Simulation summary

Cs3CdH5 (space group I4/mcm), electrons by HSE06+SOC -> S (900 K, doping 1e+18 cm⁻³) -706 uV/K, S (900 K, doping 1e+19 cm⁻³) -508 uV/K, S (900 K, doping 1e+20 cm⁻³) -312 uV/K, S (900 K, doping 1e+21 cm⁻³) -132 uV/K
Ba2AuGa7 (space group P4mm) by DFT (r2SCAN) -> principal EFG component Vzz at the Au site -7.46 ×10²¹ V/m², (Vxx − Vyy)/Vzz at the Au site 0.00, size of the Au NMR quadrupolar coupling CQ 98.7 MHz, highest zero-field quadrupole resonance frequency of the Au nuclei 49.3 MHz
Ba5P3 (space group C2/m) by r2SCAN+rVV10 -> distance to the convex hull 51 meV/atom, cohesive energy (E_coh) 3.86 eV/atom, calculated density 4.60 g/cc
Cs3BaHg2Cl9 (space group P-3m1) by r2SCAN+rVV10 -> size of the Hg NMR quadrupolar coupling CQ 6.10 MHz, highest zero-field quadrupole resonance frequency of the Hg nuclei 3.05 MHz
Cs5OsO6 (space group C2/m) by DFT (r2SCAN) -> principal EFG component Vzz at the Os site 29.4 ×10²¹ V/m², (Vxx − Vyy)/Vzz at the Os site 0.51, size of the Os NMR quadrupolar coupling CQ 611 MHz, highest zero-field quadrupole resonance frequency of the Os nuclei 318 MHz
Y2NiPt2 (space group Immm) by DFT (r2SCAN) -> principal EFG component Vzz at the Pt site 37.5 ×10²¹ V/m², (Vxx − Vyy)/Vzz at the Pt site 0.41
PtRh3Te8 (space group C2/m) by r2SCAN+rVV10 -> principal EFG component Vzz at the Pt site 6.53 ×10²¹ V/m², (Vxx − Vyy)/Vzz at the Pt site 0.25
Fe4ZnAl (space group Cmcm) by r2SCAN+SOC -> μ_orb of Zn (spins ∥ b) -0.002 Bohr magnetons, μ_orb of Al (spins ∥ b) -0.002 Bohr magnetons, Zn orbital moment for magnetization along the c axis -0.002 Bohr magnetons, Al orbital moment for magnetization along the c axis -0.003 Bohr magnetons
amorphous Ba0.9Hf0.1O1.1 on InAlAs2 by r2SCAN with hybrid band edges (remark: a learned potential made the glass; this method failed its lab check) -> ΔEc (Ba0.9Hf0.1O1.1 minus InAlAs2) 1.152 eV
MoPd2Au (space group R3m) by DFT (r2SCAN) -> size of the Au NMR quadrupolar coupling CQ 145 MHz, highest zero-field quadrupole resonance frequency of the Au nuclei 72.3 MHz
Ba2CuAuSb2 (space group P-6m2), 197Au Mössbauer spectrum by r2SCAN+rVV10 -> Au quadrupole splitting 5.06 mm/s, principal EFG component Vzz at the Au site 47.7 ×10²¹ V/m², (Vxx − Vyy)/Vzz at the Au site 0.00
La5Ir2Zn5 (space group C2/m), 193Ir Mössbauer spectrum by DFT (r2SCAN) -> Ir quadrupole splitting 4.87 mm/s, principal EFG component Vzz at the Ir site 31.4 ×10²¹ V/m², (Vxx − Vyy)/Vzz at the Ir site 0.18
IrP3O9 (space group P-1), electrons by r2SCAN+SOC -> peak thermoelectric power factor per relaxation time at 600 K 7.9 ×10¹⁰ W/(m K² s), peak thermoelectric power factor per relaxation time at 900 K 7.6 ×10¹⁰ W/(m K² s)
VFeZn (space group P3m1) by r2SCAN+SOC -> magnetocrystalline anisotropy energy per unit volume -0.33 MJ/m³, magnetocrystalline anisotropy energy -0.039 meV per magnetic atom
Sc2PtAu (space group Amm2), 197Au Mössbauer spectrum by DFT (r2SCAN) -> Au quadrupole splitting 2.40 mm/s, principal EFG component Vzz at the Au site 20.7 ×10²¹ V/m², (Vxx − Vyy)/Vzz at the Au site 0.77
CrNi4 (space group I4/m) by r2SCAN+SOC -> magnetocrystalline anisotropy energy per unit volume -0.52 MJ/m³, magnetocrystalline anisotropy energy -0.17 meV per magnetic atom
pseudobrookite iron(III) titanate by r2SCAN+SOC -> Fe orbital moment for magnetization along the c axis 0.016 Bohr magnetons, iron orbital moment m_orb for the [−0.86 1 0] spin direction 0.016 Bohr magnetons
Ag3Mn3VSe8 (space group R-3m) by DFT (r2SCAN) -> total density of states (TDOS) at EF 0.37 per eV per atom, unenhanced Sommerfeld coefficient γ 12.9 mJ/(mol K²)
Mn2AuN (space group P21/m), 197Au Mössbauer spectrum by DFT (r2SCAN) -> Au quadrupole splitting 0.74 mm/s, principal EFG component Vzz at the Au site 6.78 ×10²¹ V/m², (Vxx − Vyy)/Vzz at the Au site 0.44
tetragonal ZnSiAs2 (100)/tetragonal Si3Ge (110) [diamond structure (100)] heterojunction, coincidence cell 3 by hybrid DFT (HSE06) (remark: not checked against measurements) -> valence band lineup (ZnSiAs2 measured from Si3Ge) 0.07 eV
BaTcF6 (space group R-3) by r2SCAN+SOC -> magnetocrystalline anisotropy energy per unit volume -1.28 MJ/m³, magnetocrystalline anisotropy energy -0.91 meV per magnetic atom
PtCu5Au6 (space group Immm) by DFT (r2SCAN) -> principal EFG component Vzz at the Pt site -4.81 ×10²¹ V/m², (Vxx − Vyy)/Vzz at the Pt site 0.20
CsAu(NH3) (space group C2/c) by DFT (r2SCAN) -> size of the Au NMR quadrupolar coupling CQ 223 MHz, highest zero-field quadrupole resonance frequency of the Au nuclei 119 MHz
Zr2Ni5Ir (space group Pbam) by DFT (r2SCAN) -> size of the Ir NMR quadrupolar coupling CQ 310 MHz, highest zero-field quadrupole resonance frequency of the Ir nuclei 156 MHz